{"compound": "As1 Mn2 P1(010) surface", "space_group": "Pmc21, no. 26", "system": "17.7 Å thick film", "method": "DFT (PBEsol)", "near-Fermi-level density of states (DOS, window half-width ≈ 0.2 eV) [states/eV per atom]": 0.585, "spin polarization ratio near the Fermi energy [%]": -18.47, "maximum atom-resolved spin moment [μ_B]": 2.799}
{"compound": "PdCo2Si6", "space_group": "P-3m1", "system": "(10-10) surface, 13.1 Å film", "method": "optB86b-vdW", "near-Fermi-level density of states (DOS, window half-width ≈ 0.2 eV) [states/eV per atom]": 0.358}
{"compound": "rutile IrO2", "method": "DFT (PBEsol)", "near-Fermi-level density of states (DOS, window half-width ≈ 0.2 eV) [states/eV per atom]": 0.473}
{"compound": "Al", "space_group": "Fm-3m", "system": "(311) surface, 8.5 Å film", "method": "DFT (PBEsol)", "near-Fermi-level density of states (DOS, window half-width ≈ 0.2 eV) [states/eV per atom]": 0.454}
{"compound": "Lu1 Y1(10-10) surface", "space_group": "R-3m, no. 166", "system": "5.0 Å thick film", "method": "DFT (PBEsol)", "near-Fermi-level density of states (DOS, window half-width ≈ 0.2 eV) [states/eV per atom]": 2.583}
{"compound": "CuO", "space_group": "P42/mmc", "system": "(101) surface, 10.2 Å film", "method": "DFT (PBE)", "near-Fermi-level density of states (DOS, window half-width ≈ 0.2 eV) [states/eV per atom]": 0.621}
{"compound": "LiTiO2", "space_group": "I41/amd", "system": "(100) surface, 4.1 Å film", "method": "DFT (PBE)", "near-Fermi-level density of states (DOS, window half-width ≈ 0.2 eV) [states/eV per atom]": 0.536}
{"compound": "Mo1 Si4 W1(101) surface", "space_group": "P4/mmm, no. 123", "system": "11.9 Å thick film", "method": "DFT (PBE)", "near-Fermi-level density of states (DOS, window half-width ≈ 0.2 eV) [states/eV per atom]": 0.419}
{"compound": "Mo1 Ti1", "space_group": "Cmmm, no. 65", "method": "DFT-LDA", "near-Fermi-level density of states (DOS, window half-width ≈ 0.2 eV) [states/eV per atom]": 1.087, "mean magnitude of the group velocity on the Fermi surface [10⁵ m/s]": 4.847}
{"compound": "Au1 Li1 Sn1(10-10) surface", "space_group": "P63/mmc, no. 194", "system": "4.1 Å thick film", "method": "DFT (PBE)", "near-Fermi-level density of states (DOS, window half-width ≈ 0.2 eV) [states/eV per atom]": 0.724}
{"compound": "S2 Se2 Sn1 Ta1", "space_group": "Pm, no. 6", "system": "atomically thin sheet, 2L", "method": "rev-vdW-DF2", "near-Fermi-level density of states (DOS, window half-width ≈ 0.2 eV) [states/eV per atom]": 0.392}
{"compound": "C1 N2 Zr3(001) surface", "space_group": "Immm, no. 71", "system": "9.9 Å thick film", "method": "PW91", "near-Fermi-level density of states (DOS, window half-width ≈ 0.2 eV) [states/eV per atom]": 0.434}
{"compound": "FeNiTe2", "space_group": "P-3m1", "method": "DFT (PBE)", "near-Fermi-level density of states (DOS, window half-width ≈ 0.2 eV) [states/eV per atom]": 0.935, "mean magnitude of the group velocity on the Fermi surface [10⁵ m/s]": 3.037}
{"compound": "Mn1 Ni1 Te2(10-10) surface", "space_group": "P-3m1, no. 164", "system": "13.9 Å thick film", "method": "DFT (PBE)", "near-Fermi-level density of states (DOS, window half-width ≈ 0.2 eV) [states/eV per atom]": 0.527, "spin polarization ratio near the Fermi energy [%]": 12.47, "maximum atom-resolved spin moment [μ_B]": 3.625}
{"compound": "C2 Si1 W1", "space_group": "R3m, no. 160", "method": "DFT (PBEsol)", "near-Fermi-level density of states (DOS, window half-width ≈ 0.2 eV) [states/eV per atom]": 0.395, "mean magnitude of the group velocity on the Fermi surface [10⁵ m/s]": 3.427}
{"compound": "Ca1 N2", "system": "film, in (100) orientation,, ca. 9 Å thick", "method": "DFT (PBE)", "near-Fermi-level density of states (DOS, window half-width ≈ 0.2 eV) [states/eV per atom]": 0.596}